DFT results

With r²SCAN+rVV10//rev-vdW-DF2, we obtain for the conversion of adsorbed CCHCHCHCHC and adsorbed oxygen into adsorbed CCHCHCHCC and adsorbed OH on Ir(100) (remark: the same calculation in rev-vdW-DF2 missed its lab check) a ΔE‡ from the separately adsorbed reactants of 1.45 eV. With optB88-vdW//rev-vdW-DF2, we obtain for the Langmuir–Hinshelwood step HCOOH* + I* → HCOO* + HI* on the (110) surface of Mo precovered with 5.3 I per nm² (1.12 nm² cell) (remark: the same calculation in rev-vdW-DF2 missed its lab check on clean surfaces' barriers; the layer rearranges into a higher form than its reference, and a lower one may exist) a ΔE‡ from the separately adsorbed reactants of 1.28 eV, an Ea,rev (from separately adsorbed products) of 0.68 eV and a transition-state energy relative to that on the clean surface, both referenced to the gas phase of 1.78 eV. With r²SCAN+rVV10//rev-vdW-DF2, we obtain for the reaction Ru(chd)(CO)3* + O* → Ru(chd)(CO)2* + CO2* on Ru(10-15) (chd: 1,3-cyclohexadiene) (remark: the same calculation in rev-vdW-DF2 missed its lab check; the barrier may be far too high, as the path may not begin at the reactant's lowest pose; only an estimate, as no saddle converged) a ΔE‡ from the separately adsorbed reactants of 1.41 eV.